Computed values

r2SCAN on r2SCAN+rVV10 geometries run on NH2/H-terminated GaN(10-10) (one NH2 on each top-layer Ga, one H on each top-layer N), C atom (in C5H7O2, which has no bond to the surface; bonded to O and 2 C; one of 2 alike) of reacted acetylacetone (enol) (split into C5H7O2 (with no bond to the surface) and H (on N)), coverage 1.01 per nm² (remark: other products may be lower) finished: initial-state Bader charge of C (no core hole) = 0.78 e, Bader charge of C with the core hole (hole charge included) = -0.37 e, Bader electron gain ΔN of the adsorbate in response to core ionization (overestimates the transferred charge) = 0.12
r2SCAN on r2SCAN+rVV10 geometries run on bare β-Ga2O3 (010) surface, C atom (bonded to O and 2 C) of intact adsorbed acetylacetone (enol), coverage 0.73 per nm² (remark: the surface is metastable, as it has a lower form; at best metastable, as a reacted form is lower; a bond of the surface opens) finished: initial-state Bader charge of C (no core hole) = 0.78 e
r2SCAN on r2SCAN+rVV10 geometries run on α-cristobalite SiO2(101) with 4.9 NH2 per nm², C atom (in C4H10AlO; bonded to H, O and 2 C) of the adsorbed product of the step N-H* + AlMe2(OiPr) → N-AlMe(OiPr)* + CH4, coverage 0.61 per nm² (remark: one of several forms of this termination; the surface is metastable, as it has a lower form; the product may have lower forms) finished: initial-state Bader charge of C (no core hole) = 0.65 e, Bader charge of C with the core hole (hole charge included) = -0.53 e, Bader electron gain ΔN of the adsorbate in response to core ionization (overestimates the transferred charge) = 0.09
r2SCAN on r2SCAN+rVV10 geometries run on bare Si0.5Ge0.5(100), with buckled dimers (p(2×2)), C atom (bonded to 2 H and 2 C; one of 2 alike) of intact adsorbed Ru(EtCp)2, coverage 0.82 per nm² (remark: one random arrangement of the alloy; partly dissociated, with a bond stretched by over 18%) finished: initial-state Bader charge of C (no core hole) = 0.06 e, Bader charge of C with the core hole (hole charge included) = -1.08 e, Bader electron gain ΔN of the adsorbate in response to core ionization (overestimates the transferred charge) = 0.22, range of initial-state C 1s core-level shifts among like atoms (max − min) = 0.29 eV
r2SCAN on r2SCAN+rVV10 geometries run on β-Si3N4(0001) with 6.0 OH and 6.0 NH per nm², C atom (in C12H33HfN4; bonded to 3 H and C; one of 4 alike) of reacted Hf(NEtMe)4 (turned into C12H33HfN4 (with H from the slab, on O)), coverage 0.67 per nm² (remark: the surface is metastable, as it has a lower form; other products may be lower) finished: initial-state Bader charge of C (no core hole) = 0.02 e, Bader charge of C with the core hole (hole charge included) = -1.08 e, Bader electron gain ΔN of the adsorbate in response to core ionization (overestimates the transferred charge) = 0.09, range of initial-state C 1s core-level shifts among like atoms (max − min) = 0.16 eV
r2SCAN on r2SCAN+rVV10 geometries run on hydroxylated α-Al2O3(0001) surface with 15.3 bridging OH groups per nm², C atom (in C8H17Cu2N2; bonded to 2 N and C) of the adsorbed product of the step O-H* + [Cu(iPr-amd)]2 → O-Cu2(iPr-amd)* + HiPr-amd (iPr-amd = N,N'-diisopropylacetamidinato), coverage 0.73 per nm² (remark: the product may have lower forms; less sure, as electrons probably drifted into a level that the hole pulls down) finished: Bader charge of C with the core hole (hole charge included) = -0.19 e, Bader electron gain ΔN of the adsorbate in response to core ionization (overestimates the transferred charge) = 0.16
r2SCAN on r2SCAN+rVV10 geometries run on amorphous HfO2 with 6.7 OH per nm², C atom (in a molecule with no bond to the surface; bonded to 3 C and Ru; one of 2 alike) of intact adsorbed Ru(EtCp)2, coverage 0.84 per nm² (remark: one small patch, and a learned potential made the glass) finished: initial-state Bader charge of C (no core hole) = -0.05 e, Bader charge of C with the core hole (hole charge included) = -1.19 e, Bader electron gain ΔN of the adsorbate in response to core ionization (overestimates the transferred charge) = 0.07
DFT (r2SCAN) run on 4H-SiC [P63mc], Pt on Si's site, 4H polytype, charge +2, on the Si site with 4 C at 1.89 to 1.90 Å finished: mean Bader charge on 4 C atoms at 2.0 Å from the defect centre = -1.94 e, mean Bader charge on 9 Si atoms at 3.1 Å from the defect centre = 2.72 e, mean Bader charge on 2 Si atoms at 3.2 Å from the defect centre = 2.74 e
r2SCAN on r2SCAN+rVV10 geometries run on Si(100)-(2×1), with one F on each dimer atom, C atom (in C2H6N; bonded to 3 H and N; one of 2 alike) of reacted ZrCp(NMe2)3 (split into C9H17FN2Zr (with F from the slab, on F) and C2H6N (on Si)), coverage 0.85 per nm² (remark: other products may be lower) finished: initial-state Bader charge of C (no core hole) = 0.36 e, Bader charge of C with the core hole (hole charge included) = -0.78 e, Bader electron gain ΔN of the adsorbate in response to core ionization (overestimates the transferred charge) = 0.16, range of initial-state C 1s core-level shifts among like atoms (max − min) = 0.33 eV
r2SCAN on r2SCAN+rVV10 geometries run on adsorbate-free Pt(111), C atom (in C3H9Si; bonded to 3 H and Si; one of 3 alike) of the adsorbed product of the step SiHMe3 → SiMe3* + H*, coverage 0.94 per nm² (remark: the program warned about the relaxation's electronic state; the product may have lower forms) finished: initial-state Bader charge of C (no core hole) = -0.74 e, Bader charge of C with the core hole (hole charge included) = -1.40 e, Bader electron gain ΔN of the adsorbate in response to core ionization (overestimates the transferred charge) = 0.38
r2SCAN on r2SCAN+rVV10 geometries run on adsorbate-free Cu(111), C atom (bonded to 3 H and C; one of 4 alike) of intact adsorbed Zr(NEtMe)4, coverage 0.67 per nm² (remark: the hole is probably overscreened in this small cell; a charge-transfer final state, so the main line may lie higher) finished: Bader charge of C with the core hole (hole charge included) = -1.13 e, Bader electron gain ΔN of the adsorbate in response to core ionization (overestimates the transferred charge) = 0.61
r2SCAN on r2SCAN+rVV10 geometries run on bare GaAs(110) surface, C atom (bonded to F and 2 C; one of 2 alike) of intact adsorbed hexafluorobutadiene, coverage 0.74 per nm² (remark: less sure, as electrons probably drifted into a level that the hole pulls down) finished: Bader charge of C with the core hole (hole charge included) = -0.51 e, Bader electron gain ΔN of the adsorbate in response to core ionization (overestimates the transferred charge) = 0.38
r2SCAN on r2SCAN+rVV10 geometries run on adsorbate-free Ru(0001), C atom (bonded to H and 2 C, and to Ru of the surface; one of 2 alike) of intact adsorbed HfCp2Me2, coverage 0.99 per nm² (remark: partly dissociated, with a bond stretched by over 18%) finished: initial-state Bader charge of C (no core hole) = -0.18 e, Bader charge of C with the core hole (hole charge included) = -1.23 e, Bader electron gain ΔN of the adsorbate in response to core ionization (overestimates the transferred charge) = 0.81, range of initial-state C 1s core-level shifts among like atoms (max − min) = 0.23 eV
r2SCAN on r2SCAN+rVV10 geometries run on bare AlN(10-10) surface, C atom (in C2H6N; bonded to 3 H and N; C-N 1.45 Å) of reacted HfCp(NMe2)3 (split into C9H17HfN2 (on Al and N) and C2H6N (on Al)), coverage 0.59 per nm² (remark: other products may be lower) finished: initial-state Bader charge of C (no core hole) = 0.37 e, Bader charge of C with the core hole (hole charge included) = -0.77 e, Bader electron gain ΔN of the adsorbate in response to core ionization (overestimates the transferred charge) = 0.15
r2SCAN on r2SCAN+rVV10 geometries run on adsorbate-free W(110), C atom (bonded to H and 2 C, and to 3 W of the surface; one of 2 alike) of intact adsorbed MgCp2, coverage 0.88 per nm² (remark: partly dissociated, with a bond stretched by over 18%) finished: initial-state Bader charge of C (no core hole) = -0.44 e, Bader charge of C with the core hole (hole charge included) = -1.20 e, Bader electron gain ΔN of the adsorbate in response to core ionization (overestimates the transferred charge) = 0.80
r2SCAN on r2SCAN+rVV10 geometries run on bare h-La2O3(0001), C atom (bonded to O and 2 C) of intact adsorbed hexafluoroacetylacetone (enol), coverage 0.83 per nm² finished: initial-state Bader charge of C (no core hole) = 0.68 e